Q: What does BLYP give for the (0001) surface of MoPd2 (space group R-3m) (13.5 Å film)?
A: The E_vac − E_F is 3.92 eV.

Q: What does DFT (r2SCAN) give for the (010) facet of AuPdMg₃ (space group Cmcm) (7.9 Å thick film)?
A: The E_vac − E_F is 3.25 eV.

Q: What does r2SCAN+rVV10 give for the (11-20) surface of AlB2-type CrB2 (space group P6/mmm) (5.9 Å film)?
A: The E_vac − E_F is 5.57 eV.
Measurements on CrB2 (P6/mmm) find a work function of 3.36 eV (probably effective work function, thermionic emission).

Q: What does SG4 give for the (100) facet of Mo₈Ti (space group C2/m) (18.0 Å thick film)?
A: The E_vac − E_F is 3.91 eV.

Task: estimate the hybrid DFT (HSE06) result for the (110) facet of RhZr₃N (space group Cmcm) (12.5 Å thick film).
Answer: E_vac − E_F 3.26 eV

Task: estimate the MS0 result for a (110)-oriented slab of LaCaS₂ (t_film ≈ 12 Å, surface ∥ parent {100}_cubic, outermost Ca → Mg).
Answer: E_vac − E_F 2.31 eV

Q: What does hybrid DFT (HSE06) give for a (110)-oriented slab of Pd₂Pt₄Nb (thickness t ≈ 11 Å (ordered-cell indices))?
A: The E_vac − E_F is 5.06 eV.

Q: What does hybrid DFT (HSE06) give for a (001)-oriented slab of NiCo₂ (t_film ≈ 10 Å, surface ∥ parent {100}_cubic, outermost Co → Fe)?
A: The E_vac − E_F is 4.53 eV.

Q: What does EV93 give for the (10-10) surface of AuBi2Sb (space group R-3m) (7.4 Å film)?
A: The E_vac − E_F is 3.68 eV.

Task: estimate the vdW-DF3-opt2 result for the (101̄0) facet of Ga₂VZr₆ (space group P6̄2m) (19.6 Å thick film).
Answer: E_vac − E_F 3.83 eV

Q: What does DFT (r2SCAN) give for the (110) surface of Sr4ZnIn3 (space group P4/mmm) (11.1 Å film)?
A: The E_vac − E_F is 2.78 eV.

Task: estimate the DFT-PBEsol result for the (112̄0) facet of SnAu₂Sb (space group R3̄m) (8.1 Å thick film).
Answer: E_vac − E_F 4.56 eV